At the r2SCAN meta-GGA level, Ca2MgAsP [No. 36] (remark: signs depend on the cell's orientation) shows a lattice-mediated part of the Pockels coefficient r23 of 0.60 pm/V, a lattice-mediated part of the Pockels coefficient r42 of 0.33 pm/V, a lattice-mediated part of the Pockels coefficient r33 of -0.91 pm/V, a lattice-mediated part of the Pockels coefficient r13 of 0.55 pm/V and a lattice-mediated part of the Pockels coefficient r51 of -0.09 pm/V.

At the r2SCAN meta-GGA level, AlAsO4 (aluminium arsenate) [No. 82] (remark: signs depend on the cell's orientation) shows a lattice-mediated part of the Pockels coefficient r63 of -0.43 pm/V, a lattice-mediated part of the Pockels coefficient r41 of -0.28 pm/V, a lattice-mediated part of the Pockels coefficient r13 of -0.58 pm/V and a lattice-mediated part of the Pockels coefficient r51 of -0.49 pm/V.

According to r2SCAN meta-GGA, CaMg2Al2N4 [No. 8] (remark: signs depend on the cell's orientation) has a lattice-mediated part of the Pockels coefficient r33 of -1.94 pm/V, a lattice-mediated part of the Pockels coefficient r51 of -1.15 pm/V, a lattice-mediated part of the Pockels coefficient r42 of 0.87 pm/V, a lattice-mediated part of the Pockels coefficient r13 of -0.56 pm/V, a lattice-mediated part of the Pockels coefficient r23 of 0.00 pm/V and a lattice-mediated part of the Pockels coefficient r11 of 0.61 pm/V.

According to r2SCAN meta-GGA, ZnAs2 (zinc diarsenide) [No. 98] (remark: signs depend on the cell's orientation) has a lattice-mediated part of the Pockels coefficient r41 of -0.21 pm/V.

According to r2SCAN meta-GGA, Y2VO4(PO4) [No. 119] (remark: signs depend on the cell's orientation) has a lattice-mediated part of the Pockels coefficient r13 of -0.61 pm/V and a lattice-mediated part of the Pockels coefficient r51 of -0.24 pm/V.

At the r2SCAN meta-GGA level, Ag2HgSiS4 [Pmn21] (remark: signs depend on the cell's orientation) shows a lattice-mediated part of the Pockels coefficient r33 of -4.17 pm/V, a lattice-mediated part of the Pockels coefficient r13 of 3.66 pm/V, a lattice-mediated part of the Pockels coefficient r51 of 2.39 pm/V, a lattice-mediated part of the Pockels coefficient r23 of 1.95 pm/V and a lattice-mediated part of the Pockels coefficient r42 of 1.54 pm/V.

According to r2SCAN meta-GGA, 4H-ZnSe [P63mc] (remark: signs depend on the cell's orientation) has a lattice-mediated part of the Pockels coefficient r33 of -0.27 pm/V, a lattice-mediated part of the Pockels coefficient r13 of 0.17 pm/V and a lattice-mediated part of the Pockels coefficient r51 of 0.16 pm/V.

At the r2SCAN and r2SCAN+rVV10 level, ordered CuAlTe1.5S0.5 [No. 5] (remark: signs depend on the cell's orientation) shows a lattice-mediated part of the Pockels coefficient r63 of -0.35 pm/V, a lattice-mediated part of the Pockels coefficient r52 of -0.28 pm/V, a lattice-mediated part of the Pockels coefficient r41 of -0.21 pm/V, a lattice-mediated part of the Pockels coefficient r43 of -0.39 pm/V, a lattice-mediated part of the Pockels coefficient r32 of -0.20 pm/V and a lattice-mediated part of the Pockels coefficient r12 of 0.54 pm/V.

According to r2SCAN meta-GGA, CuPt-ordered In0.5Ga0.5P [No. 160] (remark: signs depend on the cell's orientation) has a lattice-mediated part of the Pockels coefficient r33 of 0.68 pm/V, a lattice-mediated part of the Pockels coefficient r22 of -0.62 pm/V, a lattice-mediated part of the Pockels coefficient r51 of -0.38 pm/V and a lattice-mediated part of the Pockels coefficient r13 of -0.47 pm/V.

At the r2SCAN meta-GGA level, Ag3MoO3F3 [No. 146] (remark: signs depend on the cell's orientation) shows a lattice-mediated part of the Pockels coefficient r33 of 4.41 pm/V, a lattice-mediated part of the Pockels coefficient r22 of 1.91 pm/V, a lattice-mediated part of the Pockels coefficient r13 of 2.60 pm/V, a lattice-mediated part of the Pockels coefficient r51 of -0.01 pm/V, a lattice-mediated part of the Pockels coefficient r41 of 1.09 pm/V and a lattice-mediated part of the Pockels coefficient r11 of 0.79 pm/V.

At the r2SCAN and r2SCAN+rVV10 level, MgMoTeO6 [P21212] (remark: signs depend on the cell's orientation) shows a lattice-mediated part of the Pockels coefficient r52 of -2.91 pm/V, a lattice-mediated part of the Pockels coefficient r41 of -2.01 pm/V and a lattice-mediated part of the Pockels coefficient r63 of -1.15 pm/V.

According to r2SCAN and r2SCAN+rVV10, AgCuAl2Te4 [I-4] (remark: signs depend on the cell's orientation) has a lattice-mediated part of the Pockels coefficient r41 of 0.45 pm/V, a lattice-mediated part of the Pockels coefficient r63 of 0.23 pm/V, a lattice-mediated part of the Pockels coefficient r51 of 0.01 pm/V and a lattice-mediated part of the Pockels coefficient r13 of 0.01 pm/V.

At the r2SCAN meta-GGA level, Bi6TiV2O16 [No. 5] (remark: signs depend on the cell's orientation) shows a lattice-mediated part of the Pockels coefficient r32 of 4.92 pm/V, a lattice-mediated part of the Pockels coefficient r43 of 4.81 pm/V, a lattice-mediated part of the Pockels coefficient r61 of 3.15 pm/V, a lattice-mediated part of the Pockels coefficient r22 of 2.14 pm/V, a lattice-mediated part of the Pockels coefficient r63 of 2.49 pm/V and a lattice-mediated part of the Pockels coefficient r12 of -2.00 pm/V.

At the r2SCAN meta-GGA level, Rb2Bi2(SeO3)3F2 [No. 8] (remark: signs depend on the cell's orientation) shows a lattice-mediated part of the Pockels coefficient r62 of -19.1 pm/V, a lattice-mediated part of the Pockels coefficient r42 of 11.7 pm/V, a lattice-mediated part of the Pockels coefficient r23 of 4.66 pm/V, a lattice-mediated part of the Pockels coefficient r21 of -4.20 pm/V, a lattice-mediated part of the Pockels coefficient r53 of -2.66 pm/V and a lattice-mediated part of the Pockels coefficient r31 of -2.58 pm/V.

At the r2SCAN and r2SCAN+rVV10 level, BaAgAuGeS4 [No. 5] (remark: signs depend on the cell's orientation) shows a lattice-mediated part of the Pockels coefficient r43 of 2.48 pm/V, a lattice-mediated part of the Pockels coefficient r61 of -4.36 pm/V, a lattice-mediated part of the Pockels coefficient r32 of 1.09 pm/V, a lattice-mediated part of the Pockels coefficient r22 of 0.70 pm/V, a lattice-mediated part of the Pockels coefficient r12 of -1.12 pm/V and a lattice-mediated part of the Pockels coefficient r41 of -1.07 pm/V.

At the r2SCAN meta-GGA level, CdGaON [No. 29] (remark: signs depend on the cell's orientation) shows a lattice-mediated part of the Pockels coefficient r33 of -0.09 pm/V, a lattice-mediated part of the Pockels coefficient r13 of -1.76 pm/V, a lattice-mediated part of the Pockels coefficient r42 of -0.44 pm/V, a lattice-mediated part of the Pockels coefficient r51 of -0.93 pm/V and a lattice-mediated part of the Pockels coefficient r23 of -0.74 pm/V.

At the r2SCAN and r2SCAN+rVV10 level, BaSrMgAs2 [No. 36] (remark: signs depend on the cell's orientation) shows a lattice-mediated part of the Pockels coefficient r33 of 1.83 pm/V, a lattice-mediated part of the Pockels coefficient r42 of -1.34 pm/V, a lattice-mediated part of the Pockels coefficient r23 of -1.21 pm/V, a lattice-mediated part of the Pockels coefficient r13 of -1.28 pm/V and a lattice-mediated part of the Pockels coefficient r51 of -0.60 pm/V.

According to r2SCAN meta-GGA, BeS (beryllium sulphide) [No. 186] (remark: signs depend on the cell's orientation) has a lattice-mediated part of the Pockels coefficient r33 of 0.86 pm/V, a lattice-mediated part of the Pockels coefficient r13 of -0.40 pm/V and a lattice-mediated part of the Pockels coefficient r51 of -0.40 pm/V.

According to r2SCAN and r2SCAN+rVV10, MgGaAlSe4 [No. 82] (remark: signs depend on the cell's orientation) has a lattice-mediated part of the Pockels coefficient r41 of -0.37 pm/V, a lattice-mediated part of the Pockels coefficient r63 of 0.21 pm/V, a lattice-mediated part of the Pockels coefficient r13 of 0.14 pm/V and a lattice-mediated part of the Pockels coefficient r51 of -0.08 pm/V.

At the r2SCAN and r2SCAN+rVV10 level, Tl2HgSnSe4 [No. 121] (remark: signs depend on the cell's orientation) shows a lattice-mediated part of the Pockels coefficient r63 of -2.16 pm/V and a lattice-mediated part of the Pockels coefficient r41 of -1.54 pm/V.

According to r2SCAN and r2SCAN+rVV10, Sr4SbPO [No. 107] (remark: signs depend on the cell's orientation) has a lattice-mediated part of the Pockels coefficient r13 of 1.33 pm/V, a lattice-mediated part of the Pockels coefficient r33 of -0.67 pm/V and a lattice-mediated part of the Pockels coefficient r51 of 0.70 pm/V.

At the r2SCAN meta-GGA level, Y2MgS4 [No. 36] (remark: signs depend on the cell's orientation) shows a lattice-mediated part of the Pockels coefficient r13 of -1.95 pm/V, a lattice-mediated part of the Pockels coefficient r33 of 1.35 pm/V, a lattice-mediated part of the Pockels coefficient r51 of -0.28 pm/V, a lattice-mediated part of the Pockels coefficient r42 of 0.23 pm/V and a lattice-mediated part of the Pockels coefficient r23 of -0.13 pm/V.

At the r2SCAN meta-GGA level, Ag3SI (silver sulfide iodide) [No. 146] (remark: signs depend on the cell's orientation) shows a lattice-mediated part of the Pockels coefficient r11 of 2.90 pm/V, a lattice-mediated part of the Pockels coefficient r33 of 0.93 pm/V, a lattice-mediated part of the Pockels coefficient r51 of 1.07 pm/V, a lattice-mediated part of the Pockels coefficient r22 of 0.86 pm/V, a lattice-mediated part of the Pockels coefficient r13 of -0.14 pm/V and a lattice-mediated part of the Pockels coefficient r41 of 0.31 pm/V.

According to r2SCAN meta-GGA, AgSiP [No. 160] (remark: signs depend on the cell's orientation) has a lattice-mediated part of the Pockels coefficient r33 of -0.18 pm/V, a lattice-mediated part of the Pockels coefficient r13 of 0.15 pm/V, a lattice-mediated part of the Pockels coefficient r22 of -0.12 pm/V and a lattice-mediated part of the Pockels coefficient r51 of -0.23 pm/V.